Calculations on Ti-doped tetragonal HfO2 (P42/nmc) with 6.25% of the cation sites substituted (film constrained in plane to the (001) net of the polar phase, biaxially strained by 0%, own lowest-energy orientation, alloy modeled by one Hf30Ti2O64 SQS) with r²SCAN+rVV10 (remark: not checked against measurements; the tetragonal cell is distorted, and is tetragonal only on average) yield a pseudocubic lattice parameter, shortest axis of 4.999 angstrom, a bpc (apc ≤ bpc ≤ cpc) of 5.073 angstrom and a longest edge of the pseudocubic cell of 5.222 angstrom. With r²SCAN+rVV10//rev-vdW-DF2, we obtain for CH3CH2C* dissociation to CH3CHC* + H* at the (110) surface of molybdenum (remark: the same calculation in rev-vdW-DF2 missed its lab check) an energy barrier for the surface reaction from the adsorbed initial state of 0.42 eV.